According to r2SCAN, orthorhombic ThNi5Si3 (space group Cmcm, no. 63) has a compression modulus of 179 GPa.